Formula	Symmetry	System	Functional	Bulk modulus K [GPa]	experiment
Al6P4AsSb	Cm	-	GFN1-xTB (tight binding)	70	-
MoCd3	Pm-3m	-	PET-OMat-S (machine-learned potential)	115	-
lutetium hafnate pyrochlore	-	-	PBE	176	-
AsTe	Fm-3m	-	PBE	64	-
TiSiC$_{2}$	R3m	-	PBEsol	189	-
Au2Bi	Fd-3m	-	PBEsol	123	-
lead(II) titanate	Pm-3m	in the unit cell of PbHfO$_{3}$	PBE	87	unstrained PbTiO3 (tetragonal perovskite, P4mm): bulk modulus = 82.4 GPa (Birch-Murnaghan fit, K0' assumed 4.0, X-ray diffraction compression)
B$_{6}$Sb	R-3m	-	PET-OMAD-S (machine-learned potential)	157	-